Calculated properties

A (110) film of CoPt2Cu (about 8 Å thick, with Al for the outermost Co) was studied in LDA, where its net magnetic moment μ equals 0.3 Bohr magnetons per atom.
ZrFeSb [No. 186] was studied in HSE06, where its net magnetic moment μ equals 0.6 Bohr magnetons per atom.
Within HSE06, Zr₂Ti₂N₃(0 0 1) surface [No. 12] (5.1 Å film) is found to have a calculated band-gap energy of 0.0 eV.
Se₃S₅ [No. 1] was studied in TASK (remark: doubtful), where its directionally averaged hole effective mass (harmonic mean) equals 0.356 m₀.
Within rev-vdW-DF2, tellurium at the selenium position (TeSe) (site 1 of 4) in 4H-NbSe₂ [No. 187] (12.5% Te) is found to have a density of states N(E) averaged over approximately E_F ± 0.4 eV of 0.775 states/eV per atom.
Within rVV10, a neutral vacancy on the selenium sublattice (VSe) (site 2 of 2) in Pt₃S₂Se₂Te₂ [No. 8] (36-atom cell, from the pure elements) (remark: doubtful: it relaxed to a cell whose proportions differ from the given one's by over 8%) is found to have a defect formation energy of 1.6 eV.
Ta₂VN₃ [No. 155] was studied in LAK, where its E_form equals -1.2 eV per atom.
Within HSE12s+SOC, NbW₂Mo₃(0 1 0) surface [No. 65] (9.5 Å film) is found to have a density of states N(E) averaged over approximately E_F ± 0.2 eV of 0.887 states/eV per atom.